Simulation summary

Compound, Case, Theory, Remark, Result
amorphous SiO2 surface with an OH density of 4.1 nm⁻², "reaction O-[C3H9Si]* + InCp → O-In* + [C3H9Si]C5H5 (InCp = (cyclopentadienyl)indium) at a full inhibitor layer of (dimethylamino)trimethylsilane (bound by SiMe3(NMe2) + H* → SiC3H9* + C2H7N; 2.8 per nm²), in-plane cell area 1.45 nm², pressure of the gas 10 Pa", transition-state theory on rev-vdW-DF2//r²SCAN+rVV10, not checked against measurements; one patch of a glass that a learned potential made; the slab has a lower form; with estimated vibrations, "log10(r_net / s⁻¹) per site at 150 °C, competing reactions neglected -24.0; log10(r_net / s⁻¹) per site at 250 °C, competing reactions neglected -19.2; log10(r_net / s⁻¹) per site at 350 °C, competing reactions neglected -16.0"
3L-MoS2 in the AbA-BcB-CbC configuration, "stacking listed bottom to top, anions in uppercase", rev-vdW-DF2 with spin-orbit coupling, not checked against measurements, wavefunction weight on layer 2 from the bottom at the conduction band edge E_c 45 %; wavefunction weight on layer 3 from the bottom at the conduction band edge E_c 19 %
MgF2(110), "reaction MgCl2* → Mg vacancy + MgCl2(g) at a top Mg atom (originally bonded to 5 F), 1.58 nm² cell", r²SCAN+rVV10, not checked against measurements; a state may be metastable, ΔE_des of the etch product 4.67 eV
gaseous ReH4⁺, "triplet, cation of: rhenium tetrahydride", PBE0-D3(BJ)//ωB97X-D3(BJ), "the singlet is spin-contaminated, so the true gap is probably about twice this", E(singlet) − E(triplet) 0.51 eV